DFT results

Calculations on B on C's site next to P on C's site in 4H-SiC [P63mc] (4H polytype, charge +1, spin 1/2, on the quasi-cubic site of C and the quasi-cubic site of C, about C1 symmetry, nucleus: Si with 3 C at 1.87 to 1.88 Å and 1 B at 2.01 Å, 2.01 Å from the atom with the most spin) with r2SCAN on HSE06 geometries (remark: the isotropic part lacks core polarization) yield an isotropic ²⁹Si hyperfine coupling a of -36.8 MHz and an axial ²⁹Si hyperfine coupling b (A∥ = a + 2b) of -20.0 MHz.
With DD-PBE0 on HSE06 geometries, we obtain for the complex formed by bismuth on a lattice site and zinc on a lattice site in c-silicon (charge 0, spin 1/2, about Cs symmetry, nucleus: Si with 4 Si at 2.35 to 2.36 Å, 3.76 Å from the atom with the most spin) (remark: probably depends on the cell's size; the isotropic part lacks core polarization) an isotropic ²⁹Si hyperfine coupling a of -9.23 MHz and an axial ²⁹Si hyperfine coupling b (A∥ = a + 2b) of -4.30 MHz.